Ge2Pt4Sr (P42/mnm) was studied in DFT-r2SCAN, where its Pt 5d orbital occupancy per atom equals 9.1, its Pt 5d-band center vs. EF (occupied states) equals -3.62 eV, its Ge 4s orbital occupancy per atom equals 1.5, its Ge 4s-band center vs. EF (occupied states) equals -9.63 eV, its Ge 4p orbital occupancy per atom equals 2.9 and its Ge 4p-band center vs. EF (occupied states) equals -4.44 eV.

MoPd4Pt (P2/m) was studied in DFT-r2SCAN, where its Mo 4d orbital occupancy per atom equals 5.0, its Mo 4d-band center vs. EF (occupied states) equals -3.02 eV, its Pd 4d orbital occupancy per atom equals 9.2, its Pd 4d-band center vs. EF (occupied states) equals -2.93 eV, its Pt 5d orbital occupancy per atom equals 8.9 and its Pt 5d-band center vs. EF (occupied states) equals -3.77 eV.

BiCo4Cu3O12 (Im-3) was studied in r2SCAN+U, where its Co 3d orbital occupancy per atom equals 7.1, its occupied Co 3d band center relative to the valence band maximum equals -2.98 eV, its O 2p orbital occupancy per atom equals 5.0 and its occupied O 2p band center relative to the valence band maximum equals -3.57 eV.

CCl18LiW6 (P1) was studied in r2SCAN+U, where its W 5d orbital occupancy per atom equals 4.5, its C 2p orbital occupancy per atom equals 3.4, its occupied C 2p band center relative to the valence band maximum equals -3.93 eV, its Cl 3p orbital occupancy per atom equals 5.3 and its occupied Cl 3p band center relative to the valence band maximum equals -3.05 eV.

ZrP2S6 (Fdd2) was studied in r2SCAN+rVV10, where its Zr 4d orbital occupancy per atom equals 2.6, its P 3p orbital occupancy per atom equals 2.9, its S 3p orbital occupancy per atom equals 4.5 and its occupied S 3p band center relative to the valence band maximum equals -2.12 eV.

Sr2Au4SnSb3 (P-4m2) was studied in r2SCAN+rVV10, where its Au 5d orbital occupancy per atom equals 9.7, its Au 5d-band center vs. EF (occupied states) equals -5.09 eV, its Sn 5s orbital occupancy per atom equals 1.7, its Sn 5s-band center vs. EF (occupied states) equals -7.07 eV, its Sn 5p orbital occupancy per atom equals 2.9 and its Sn 5p-band center vs. EF (occupied states) equals -3.30 eV.

BaIn4Pt2Rh (R-3m) was studied in DFT-r2SCAN, where its In 5s orbital occupancy per atom equals 1.2, its In 5s-band center vs. EF (occupied states) equals -5.80 eV, its In 5p orbital occupancy per atom equals 2.2 and its In 5p-band center vs. EF (occupied states) equals -3.22 eV.

Within DFT-r2SCAN, Ca4Ge3Ni4 (Cmcm) is found to have a Ni 3d orbital occupancy per atom of 9.0, a Ni 3d-band center vs. EF (occupied states) of -1.86 eV, a Ge 4s orbital occupancy per atom of 1.6, a Ge 4s-band center vs. EF (occupied states) of -8.90 eV, a Ge 4p orbital occupancy per atom of 3.8 and a Ge 4p-band center vs. EF (occupied states) of -2.78 eV.

K2PbPuSe4 (P2/m) was studied in r2SCAN+rVV10, where its K 3p orbital occupancy per atom equals 6.0, its occupied K 3p band center relative to the valence band maximum equals -13.61 eV, its Pb 6s orbital occupancy per atom equals 1.9, its occupied Pb 6s band center relative to the valence band maximum equals -6.68 eV, its Pb 6p orbital occupancy per atom equals 1.6 and its Pu 6d orbital occupancy per atom equals 2.3.

Within DFT-r2SCAN, CdK2O4Zn2 (C2/m) is found to have a K 3p orbital occupancy per atom of 6.0, an occupied K 3p band center relative to the valence band maximum of -13.11 eV, a Cd 4d orbital occupancy per atom of 9.9, an occupied Cd 4d band center relative to the valence band maximum of -7.29 eV, a Zn 3d orbital occupancy per atom of 9.9 and an occupied Zn 3d band center relative to the valence band maximum of -5.27 eV.

AcBiOS2 (P4/nmm) was studied in DFT-r2SCAN, where its Bi 6s orbital occupancy per atom equals 1.9, its occupied Bi 6s band center relative to the valence band maximum equals -10.09 eV, its Bi 6p orbital occupancy per atom equals 2.0, its occupied Bi 6p band center relative to the valence band maximum equals -3.07 eV, its Ac 6d orbital occupancy per atom equals 1.2 and its occupied Ac 6d band center relative to the valence band maximum equals -1.99 eV.

Au7In4Pd (P-1) was studied in DFT-r2SCAN, where its In 5p orbital occupancy per atom equals 2.1 and its In 5p-band center vs. EF (occupied states) equals -3.85 eV.

GaRu4Ta3 (P4/mmm) was studied in DFT-r2SCAN, where its Ta 5d orbital occupancy per atom equals 3.7, its Ta 5d-band center vs. EF (occupied states) equals -3.59 eV, its Ru 4d orbital occupancy per atom equals 7.3, its Ru 4d-band center vs. EF (occupied states) equals -3.40 eV, its Ga 4s orbital occupancy per atom equals 1.1 and its Ga 4s-band center vs. EF (occupied states) equals -8.09 eV.

CaGe2IrRh (I-4m2) was studied in DFT-r2SCAN, where its Ge 4p orbital occupancy per atom equals 3.0 and its Ge 4p-band center vs. EF (occupied states) equals -3.98 eV.

Within DFT-r2SCAN, Al2MgSc (Cmcm) is found to have a Sc 3d orbital occupancy per atom of 2.2, a Sc 3d-band center vs. EF (occupied states) of -1.61 eV, an Al 3p orbital occupancy per atom of 2.6 and an Al 3p-band center vs. EF (occupied states) of -2.84 eV.

AgBi3Te5 (C2/m) was studied in r2SCAN+rVV10, where its Ag 4d orbital occupancy per atom equals 9.9, its occupied Ag 4d band center relative to the valence band maximum equals -4.12 eV, its Bi 6s orbital occupancy per atom equals 2.0, its occupied Bi 6s band center relative to the valence band maximum equals -11.13 eV, its Bi 6p orbital occupancy per atom equals 2.6 and its Te 5s orbital occupancy per atom equals 1.9.

V3W (Immm) was studied in DFT-r2SCAN, where its V 3d orbital occupancy per atom equals 4.0, its V 3d-band center vs. EF (occupied states) equals -1.42 eV, its W 5d orbital occupancy per atom equals 5.1 and its W 5d-band center vs. EF (occupied states) equals -2.21 eV.

Within r2SCAN+rVV10, Ti2PS10 (P21212) is found to have a Ti 3d orbital occupancy per atom of 2.7, an occupied Ti 3d band center relative to the valence band maximum of -2.35 eV, a P 3p orbital occupancy per atom of 2.8, a S 3p orbital occupancy per atom of 4.3 and an occupied S 3p band center relative to the valence band maximum of -3.09 eV.

Within r2SCAN+U+rVV10, Br6Cs2LiNi (P-3m1) is found to have a Cs 5p orbital occupancy per atom of 6.0, a Cs 5p-band center vs. EF (occupied states) of -6.60 eV, a Ni 3d orbital occupancy per atom of 8.3, a Ni 3d-band center vs. EF (occupied states) of -3.47 eV, a Br 4p orbital occupancy per atom of 5.5 and a Br 4p-band center vs. EF (occupied states) of -1.44 eV.

CsF3H2 (P212121) was studied in DFT-r2SCAN, where its Cs 5p orbital occupancy per atom equals 6.0, its occupied Cs 5p band center relative to the valence band maximum equals -3.67 eV, its H 1s orbital occupancy per atom equals 0.3, its occupied H 1s band center relative to the valence band maximum equals -4.90 eV, its F 2p orbital occupancy per atom equals 5.7 and its occupied F 2p band center relative to the valence band maximum equals -1.12 eV.

Within DFT-r2SCAN, GeNaS7Sm3 (P63) is found to have a Sm 5d orbital occupancy per atom of 1.8, a Ge 4s orbital occupancy per atom of 1.2, an occupied Ge 4s band center relative to the valence band maximum of -9.92 eV, a Ge 4p orbital occupancy per atom of 2.1, a S 3p orbital occupancy per atom of 4.7 and an occupied S 3p band center relative to the valence band maximum of -1.99 eV.

Within r2SCAN+rVV10, Cs2HfI5Cl (I4mm) is found to have a Cs 5p orbital occupancy per atom of 6.0, an occupied Cs 5p band center relative to the valence band maximum of -7.52 eV, a Hf 5d orbital occupancy per atom of 2.6, an I 5p orbital occupancy per atom of 5.4, an occupied I 5p band center relative to the valence band maximum of -1.51 eV and a Cl 3p orbital occupancy per atom of 5.4.

NiCuZnAl (F-43m) was studied in DFT-r2SCAN, where its Al 3p orbital occupancy per atom equals 3.0 and its Al 3p-band center vs. EF (occupied states) equals -4.14 eV.

NbAl2 (Cmcm) was studied in DFT-r2SCAN, where its Nb 4d orbital occupancy per atom equals 4.5, its Nb 4d-band center vs. EF (occupied states) equals -2.05 eV, its Al 3p orbital occupancy per atom equals 2.1 and its Al 3p-band center vs. EF (occupied states) equals -3.32 eV.

Within DFT-r2SCAN, CaCu4Rh (F-43m) is found to have a Rh 4d orbital occupancy per atom of 8.8, a Rh 4d-band center vs. EF (occupied states) of -1.55 eV, a Cu 3d orbital occupancy per atom of 9.8 and a Cu 3d-band center vs. EF (occupied states) of -2.99 eV.

Within r2SCAN+U, LiCrW2O8 (C2/c) is found to have a Cr 3d orbital occupancy per atom of 4.0, an occupied Cr 3d band center relative to the valence band maximum of -2.15 eV, a W 5d orbital occupancy per atom of 3.0, an occupied W 5d band center relative to the valence band maximum of -4.82 eV, an O 2p orbital occupancy per atom of 4.9 and an occupied O 2p band center relative to the valence band maximum of -3.23 eV.

Ga3GePt4 (Pm) was studied in DFT-r2SCAN, where its Pt 5d orbital occupancy per atom equals 8.9, its Pt 5d-band center vs. EF (occupied states) equals -3.76 eV, its Ga 4s orbital occupancy per atom equals 1.2, its Ga 4s-band center vs. EF (occupied states) equals -6.90 eV, its Ga 4p orbital occupancy per atom equals 2.1 and its Ga 4p-band center vs. EF (occupied states) equals -4.06 eV.

LaLi2O2PuSe2 (P4mm) was studied in DFT-r2SCAN, where its Pu 5f orbital occupancy per atom equals 5.2, its occupied Pu 5f band center relative to the valence band maximum equals -0.70 eV, its O 2p orbital occupancy per atom equals 4.7, its occupied O 2p band center relative to the valence band maximum equals -4.33 eV, its Se 4p orbital occupancy per atom equals 5.0 and its occupied Se 4p band center relative to the valence band maximum equals -2.96 eV.

Within DFT-r2SCAN, AuBa2PdSr6 (Fm-3m) is found to have a Ba 5p orbital occupancy per atom of 6.0, a Ba 5p-band center vs. EF (occupied states) of -14.90 eV, a Pd 4d orbital occupancy per atom of 9.8, a Pd 4d-band center vs. EF (occupied states) of -2.90 eV, an Au 5d orbital occupancy per atom of 9.9 and an Au 5d-band center vs. EF (occupied states) of -4.84 eV.

Within DFT-r2SCAN, La2Ni4InAs3 (P-4m2) is found to have an In 5s orbital occupancy per atom of 1.2, an In 5s-band center vs. EF (occupied states) of -6.01 eV, an In 5p orbital occupancy per atom of 2.1, an As 4s orbital occupancy per atom of 1.5, an As 4s-band center vs. EF (occupied states) of -11.69 eV and an As 4p orbital occupancy per atom of 3.7.

ordered Rb0.5K1.5MoO4 (P-3m1) was studied in DFT-r2SCAN, where its O 2p orbital occupancy per atom equals 4.9 and its occupied O 2p band center relative to the valence band maximum equals -1.22 eV.

K2Zr(C2O4)3·2H2O (C2/c) was studied in r2SCAN+rVV10, where its C 2p orbital occupancy per atom equals 1.9, its occupied C 2p band center relative to the valence band maximum equals -6.42 eV, its O 2p orbital occupancy per atom equals 4.7 and its occupied O 2p band center relative to the valence band maximum equals -3.29 eV.